Computed values

We ran HSE on a neutral H interstitial defect in Rh$_{2}$Ti$_{2}$Y [I4/mmm] (25-atom supercell, referenced to the pure elements) (remark: doubtful: it includes the strain energy of another functional's geometry) and found that its defect formation energy is -0.20 eV. We ran PET-OMat-S (machine-learned potential) on a neutral Ga-on-Al antisite (site 5 of 5) in GaAl5P2As4 [P3m1] (48-atom cell, from the pure elements) and found that its defect formation energy is 0.39 eV. When the neutral La self-interstitial in PtLa$_{4}$ [I4/m] (25-atom simulation cell, Pt-rich chemical potentials) is calculated with HSE (remark: doubtful: it includes the strain energy of another functional's geometry), the defect formation energy is 1.16 eV. We ran PET-OMat-S (machine-learned potential) on neutral As on the Ga site (site 1 of 4) in AlGa$_{2}$N$_{2}$As [Pm] (24-atom supercell, referenced to the pure elements) and found that its defect formation energy is 2.35 eV. We ran LDA on a neutral He interstitial defect in RuAgKCl$_{6}$ [P312] (27-atom supercell, referenced to the pure elements) (remark: doubtful: it includes the strain energy of another functional's geometry) and found that its defect formation energy is 0.00 eV. We ran mBEEF on the neutral H self-interstitial in Ba$_{2}$NH [R3m] (28-atom supercell, referenced to the pure elements) (remark: doubtful: it includes the strain energy of another functional's geometry) and found that its defect formation energy is 0.43 eV. When neutral Hf on the Zr site (next to 4 C and 2 N) in ZrHfCN [I$\bar{4}$m2] (32-atom supercell, referenced to the pure elements) is calculated with GGA-PBEsol, the defect formation energy is -0.10 eV. When a neutral vanadium vacancy (site 1 of 2) in W$_{3}$V$_{2}$N$_{5}$ [Cm] (30-atom supercell, referenced to the pure elements) is calculated with HSE (remark: doubtful: it includes the strain energy of another functional's geometry), the defect formation energy is 0.29 eV. When a neutral Sc vacancy (5-fold site) in Sc$_{7}$As$_{2}$Te$_{2}$ [Imm2] (33-atom supercell, referenced to the pure elements) is calculated with r2SCAN+SOC (remark: doubtful: it includes the strain energy of another functional's geometry), the defect formation energy is 1.41 eV. We ran LDA on a neutral Ga vacancy (next to 2 As and 2 Sb) in Ga$_{4}$PAs$_{2}$Sb [Amm2] (32-atom supercell, referenced to the pure elements) (remark: doubtful: it includes the strain energy of another functional's geometry) and found that its defect formation energy is 1.84 eV. We ran r²SCAN on a neutral B vacancy in TlCoB2O6 [R-3] (30-atom cell, from the pure elements) and found that its defect formation energy is 8.66 eV. We ran GGA-PBEsol on a neutral O vacancy (site 2 of 3) in La3InO3 [C2/m] (28-atom cell, from the pure elements) (remark: doubtful: it relaxed to a cell whose proportions differ from the given one's by over 8%) and found that its defect formation energy is 5.91 eV. When neutral Te on the S site (next to 3 Hf) in SnHfS$_{2}$Te$_{2}$ [P3m1] (24-atom supercell, referenced to the pure elements) is calculated with rVV10, the defect formation energy is 1.44 eV. We ran vdW-DF2 on a neutral P-on-Ga antisite (site 4 of 4) in Ga6N5P [R3] (24-atom cell, from the pure elements) (remark: doubtful: it includes the strain energy of another functional's geometry) and found that its defect formation energy is 3.51 eV. We ran PET-OMat-S (machine-learned potential) on neutral Hg on the Te site (next to 3 Cd and 1 Hg) in HgCd$_{4}$S$_{3}$Te$_{2}$ [Cm] (30-atom supercell, referenced to the pure elements) and found that its defect formation energy is 1.71 eV. When a neutral Co vacancy (next to 4 Al and 4 Hf) in Al$_{2}$Co$_{3}$Hf [P$\bar{3}$m1] (36-atom supercell, referenced to the pure elements) is calculated with GGA-PBEsol, the defect formation energy is 0.67 eV.